{"compound": "Si", "space_group": "#227", "system": "sheared along [1-10] on (111), cell otherwise free to relax", "method": "HSE06 on r2SCAN geometries", "remark": "on a coarse k-mesh that may miss the band edges", "bandgap at the r2SCAN peak stress [eV]": 0.00}